Within PET-OMAD-S (machine-learned potential), orthorhombic Sc3SiTe2 [Immm] is found to have a formation energy from the elements of -1.10 eV per atom. cubic Sc6In2CN [Fm-3m] was studied in DFT-PBEsol, where its K_0 equals 110 GPa. Within DFT-PBEsol, orthorhombic Li2AgAuSnS4 [I222] is found to have a calculated minimum direct band gap of 0.857 eV. Within BEEF-vdW, trigonal ordered In0.25Al0.75As0.75Sb0.25 [P3m1] is found to have a calculated band-gap energy of 0.27 eV.